Calculated properties

formula  system  method  remark  result
Si(110), with one H on each top Si atom, then modified (added HCl: 3.2 per nm²)  recoil ejection of Cl from the surface, kick along the outward normal to the Cl atom, which has 1 Cl-Si bond to the surface and is outermost, 1.25 nm² cell at 0 K, one trajectory after a recoil of 5.304 eV, the departing fragment being the kicked atoms with any ligands that hung on them, less any that have broken away  r2SCAN molecular dynamics  -  fragment magnetic moment from atomic-sphere integration, t = 9.88 fs 0.00 μ_B; fragment magnetic moment from atomic-sphere integration, t = 21.43 fs 0.00 μ_B; fragment magnetic moment from atomic-sphere integration, t = 34.54 fs 0.00 μ_B; fragment magnetic moment from atomic-sphere integration, t = 52.14 fs 0.00 μ_B; fragment magnetic moment from atomic-sphere integration, t = 159.94 fs 0.07 μ_B; fragment magnetic moment from atomic-sphere integration, t = 222.37 fs 0.09 μ_B
aminated monoclinic HfO2(001), with 3.8 bridging NH2 and 3.8 bridging OH per nm², then modified (added HCl: 1.9 per nm²)  recoil ejection of HfCl from the surface, single trajectory, E_recoil = 25.11 eV, HfCl with its bridging ligands kicked collectively along the outward normal, 6 Hf–O + 1 Cl–Hf bonds to the surface, Hf depth 3.18 Å below the top atom, cell area 1.06 nm², 0 K, leaving fragment = kicked atoms + ligands still attached − any lost  r2SCAN molecular dynamics  may be off, as the trajectory didn't conserve energy well  fragment magnetic moment from atomic-sphere integration, t = 11.8 fs 0.00 μ_B; fragment magnetic moment from atomic-sphere integration, t = 22.3 fs 0.00 μ_B; fragment magnetic moment from atomic-sphere integration, t = 35.8 fs 0.00 μ_B; fragment magnetic moment from atomic-sphere integration, t = 49.3 fs 0.00 μ_B; fragment magnetic moment from atomic-sphere integration, t = 64.3 fs 0.00 μ_B; fragment magnetic moment from atomic-sphere integration, t = 82.3 fs 0.00 μ_B
H/Mo(110) at a coverage of 14.3 atoms/nm²  recoil ejection of MoH from the surface, collective kick of the MoH unit (shared ligands in) along the surface normal, outward, 10 Mo–Mo, 2 Mo–H and 2 H–Mo bonds to the surface, Mo at −1.08 Å relative to the highest atom, 0.84 nm² cell, 0 K, one 8.426 eV trajectory, departing species = kicked atoms with ligands that went along, minus any shed  r2SCAN molecular dynamics  -  fragment magnetic moment from atomic-sphere integration, t = 144.26 fs 4.43 μ_B; fragment magnetic moment from atomic-sphere integration, t = 194.8 fs 4.52 μ_B
rearranged form of amorphous InGaZnO4 with OH, then modified (added HF: 5.2 per nm²)  recoil ejection of Zn(OH2) from the surface, kick along the outward normal to the group Zn(OH2) as a whole, which has 2 Zn-O and 2 Zn-F bonds to the surface and whose Zn lies 2.09 Å below the highest atom, 1.16 nm² cell at 0 K, one trajectory after a recoil of 14.45 eV, the departing fragment being the kicked atoms with any ligands that hung on them, less any that have broken away  r2SCAN molecular dynamics  may be off, as the trajectory didn't conserve energy well; a learned potential made the glass  fragment magnetic moment from atomic-sphere integration, t = 94.3 fs 0.17 μ_B; fragment magnetic moment from atomic-sphere integration, t = 126.86 fs 0.25 μ_B; fragment magnetic moment from atomic-sphere integration, t = 177.81 fs 0.28 μ_B; fragment magnetic moment from atomic-sphere integration, t = 235.62 fs 0.36 μ_B
amorphous SiO2 with 4.1 nm⁻² Si-CH3  recoil ejection of Si(CH3) from the surface, single-trajectory MD, 30.63 eV recoil of the whole Si(CH3) group along the outward surface normal, 3 Si-O bonds to the surface, Si 2.25 Å below the highest atom, 1.45 nm² cell, 0 K, departing fragment including ligands taken along by the kicked atoms and excluding any that broke off  r2SCAN molecular dynamics  a learned potential made the glass  fragment magnetic moment from atomic-sphere integration, t = 4.61 fs 0.00 μ_B; fragment magnetic moment from atomic-sphere integration, t = 9.22 fs 0.00 μ_B; fragment magnetic moment from atomic-sphere integration, t = 13.86 fs 0.00 μ_B; fragment magnetic moment from atomic-sphere integration, t = 19.49 fs 0.26 μ_B; fragment magnetic moment from atomic-sphere integration, t = 25.76 fs 0.39 μ_B; fragment magnetic moment from atomic-sphere integration, t = 33.51 fs 0.44 μ_B